DFT results

Task: estimate the MACE-MPA-0 (machine-learned potential) result for a neutral N_Cu center in tetragonal Ca2CuN2 [I4/mmm] (25-atom cell, chemical potentials of the pure elements).
Answer: formation energy -1.75 eV

Task: estimate the DFT-PBEsol result for a neutral V_Ir center in trigonal Sc3Ir3Ge2Si [P31m] (27-atom cell, chemical potentials of the pure elements).
Answer: formation energy 2.73 eV

Task: estimate the hybrid DFT (HSE06) result for a neutral Al interstitial in Zr3AlS [Cmcm] (30-atom cell, from the pure elements) (remark: doubtful: it includes the strain energy of another functional's geometry).
Answer: formation energy 2.17 eV

Q: What does MS0 give for a neutral V_Ga center in tetragonal WNi6Ga [P4/mmm] (32-atom cell, chemical potentials of the pure elements) (remark: doubtful: it includes the strain energy of another functional's geometry)?
A: The formation energy is 2.38 eV.

Q: What does DFT (r2SCAN) give for a neutral Co_Se center in trigonal Ti6CoSe2 [P31m] (27-atom cell, chemical potentials of the pure elements)?
A: The formation energy is 3.04 eV.

Task: estimate the DFT (r2SCAN) result for a neutral Li interstitial in La2NiTiO6 [R-3] (30-atom cell, from the pure elements) (remark: not the ground state).
Answer: formation energy 2.01 eV

Q: What does DFT-PBEsol give for a neutral V_Ta center (6-fold site) in tetragonal Sr2Ta5O9 [P4/mmm] (32-atom cell, chemical potentials of the pure elements)?
A: The formation energy is 4.73 eV.

Q: What does DFT (r2SCAN) give for a neutral H_i center in hexagonal Mg14CrGa [P-6m2] (32-atom cell, chemical potentials of the pure elements) (remark: doubtful: it includes the strain energy of another functional's geometry)?
A: The formation energy is 0.11 eV.

Q: What does DFT-PBEsol give for a neutral Ni-on-Si antisite in Pt2Ni2GeSi [P4mm] (24-atom cell, from the pure elements)?
A: The formation energy is 2.71 eV.

Task: estimate the DFT (r2SCAN) result for a neutral Ti-on-W antisite in Ti3WAl2 [P4/mmm] (24-atom cell, from the pure elements).
Answer: formation energy 0.30 eV

Q: What does DFT-PBEsol give for a neutral Co_i center in tetragonal YbCoIn5 [P4/mmm] (28-atom cell, chemical potentials of the pure elements)?
A: The formation energy is 1.12 eV.

Task: estimate the MS1 result for a neutral V_Fe center (site 2 of 4) in monoclinic Hf3Fe8Ga [Cm] (36-atom cell, chemical potentials of the pure elements) (remark: doubtful: it includes the strain energy of another functional's geometry).
Answer: formation energy 3.13 eV

Q: What does TM give for a neutral Fe_Pt center (next to 2 Fe, 7 Pd and 3 Pt) in monoclinic Fe2Pt5Pd5 [C2/m] (36-atom cell, chemical potentials of the pure elements) (remark: doubtful: it includes the strain energy of another functional's geometry)?
A: The formation energy is 0.08 eV.

Task: estimate the SOGGA result for a neutral Sb_i center in triclinic RbSbS2 [P-1] (32-atom cell, chemical potentials of the pure elements) (remark: doubtful: it includes the strain energy of another functional's geometry).
Answer: formation energy 1.77 eV

Task: estimate the DFT (LDA) result for a neutral Cu_i center in orthorhombic CrAs2 (chromium diarsenide) [Pnn2] (supercell size: 36 atoms, chemical potential limit: As-rich) (remark: doubtful: it includes the strain energy of another functional's geometry).
Answer: formation energy 1.16 eV

Q: What does DFT-PBEsol give for a neutral Si_i center in rhombohedral La2CoSi [R3m] (28-atom cell, chemical potentials of the pure elements)?
A: The formation energy is -0.78 eV.